Simulation summary

[HSE06] Rb3ScS3 [C2/m]: calculated VBM–CBM gap = 3.61 eV
[r2SCAN] Nb3Ni2Pt3 [Immm]: unscreened Drude plasma frequency ħω_p = 4.39 eV, minimum unscreened ħω_p over polarizations = 3.39 eV, position of the lowest plasmon resonance = 13.16 eV, localized surface plasmon resonance quality factor −ε1/ε2 at 633 nm = 0.07, solar-weighted absorptance of an optically thick sample = 37 %, daylight transmission at 10 nm thickness = 15 %